According to rev-vdW-DF2, ZnInGa (001) (C2/m) (11.9 Å thick) (remark: doubtful: it includes the strain energy of another functional's geometry) has a surface energy σ of 0.80 J/m2. At the r2SCAN+SOC level, Sc<sub>3</sub>Pt<sub>3</sub>CuGe<sub>2</sub> (10-10) (P-62m) (5.7 Å thick) (remark: doubtful: it includes the strain energy of another functional's geometry) shows a surface energy σ of 1.85 J/m2. At the DFT-PBEsol level, MgY<sub>2</sub>Te<sub>4</sub> (010) (C2/m) (6.4 Å thick) shows a surface energy σ of 0.61 J/m2. At the DFT-HSE06 level, Ba<sub>2</sub>Bi<sub>2</sub>O<sub>2</sub>Te<sub>3</sub> (010) (C2/m) (4.3 Å thick) (remark: doubtful: it includes the strain energy of another functional's geometry) shows a surface energy σ of 0.31 J/m2. According to PBEsol+D3(BJ), the (100) surface of Sr2As (I4/mmm) (7.1 Å film) (remark: doubtful: it includes the strain energy of another functional's geometry) has a surface energy σ of 0.77 J/m2. At the DFT-PBEsol level, the (10-11) surface of CaSn2Bi2 (R-3m) (7.7 Å film) shows a surface energy σ of 0.70 J/m2. At the HSE12s level, BaPtAl<sub>2</sub> (001) (Cmcm) (11.0 Å thick) (remark: doubtful: it includes the strain energy of another functional's geometry) shows a surface energy σ of 0.99 J/m2. At the DFT-r2SCAN level, Hf<sub>5</sub>SnSb<sub>2</sub> (101) (I4/mcm) (5.0 Å thick) shows a surface energy σ of 1.19 J/m2. According to SOGGA, the (11-20) surface of AuBi2Te (R-3m) (6.3 Å film) has a surface energy σ of 0.53 J/m2. According to rev-vdW-DF2, Zr<sub>3</sub>Ir<sub>2</sub>RhGa<sub>3</sub> (10-10) (P-62m) (18.6 Å thick) (remark: doubtful: it includes the strain energy of another functional's geometry) has a surface energy σ of 2.28 J/m2. According to MACE-MPA-0 (machine-learned potential), the (010) surface of CaO2 (C2/c) (8.9 Å film) has a surface energy σ of 1.52 J/m2. According to DFT-r2SCAN, BaNiCu<sub>2</sub> (11-20) (R3m) (6.3 Å thick) has a surface energy σ of 0.96 J/m2. According to HISS, RuRhCoAl (11-20) (P3m1) (4.1 Å thick) (remark: doubtful: it includes the strain energy of another functional's geometry) has a surface energy σ of 1.99 J/m2. According to WC, the (10-11) surface of Ca4Pt3 (R-3m) (8.3 Å film) (remark: doubtful: it includes the strain energy of another functional's geometry) has a surface energy σ of 0.90 J/m2. According to r2SCAN+SOC, PtAgO<sub>2</sub> (001) (P2/m) (8.4 Å thick) (remark: doubtful: it includes the strain energy of another functional's geometry) has a surface energy σ of 0.62 J/m2. At the DFT-r2SCAN level, MgZr<sub>3</sub>N<sub>4</sub> (100) (I4/mmm) (4.5 Å thick) shows a surface energy σ of 1.56 J/m2.